Computed values

| Formula | Space group | Case | Functional | Remark | Result |
|---|---|---|---|---|---|
| Fr2GeP2 | Ibam | - | PBEsol | - | incompressibility 19 GPa |
| tetragonal MgLa2YN | P4/mmm, no. 123 | neutral lanthanum vacancy, 30-atom cell | PBEsol | - | DOS near EF (about ±0.4 eV) 0.838 states/eV per atom |
| trigonal Y3AsTe2 | P-3m1, no. 164 | neutral arsenic vacancy, 54-atom cell | HSE06 | - | DOS near EF (about ±0.4 eV) 0.424 states/eV per atom |
| tetragonal ZrTa2Al4 | I4/mmm, no. 139 | - | r2SCAN | - | V/N 17.4 A^3/atom |
| NaCuMnSe2 | Cm | - | PBEsol | doubtful: it relaxed to a cell whose proportions differ from the given one's by over 8% | highest spin magnetic moment among all atomic sites 3.896 Bohr magnetons |
| HgIn2PbCl4 | C2/m | (010) surface, 4.3 Å film | PBEsol | - | conduction band minimum below the vacuum level 3.09 eV |
| tetragonal Sc2HfIn | P4/mmm, no. 123 | cadmium atom occupying a scandium lattice site, 1 in 16 | PBEsol | - | DOS near EF (about ±0.4 eV) 0.890 states/eV per atom |
| tetragonal Ti2ZnSb3 | P-4m2, no. 115 | neutral antimony vacancy (5-fold site), 24-atom cell | SOGGA | - | DOS near EF (about ±0.4 eV) 0.744 states/eV per atom |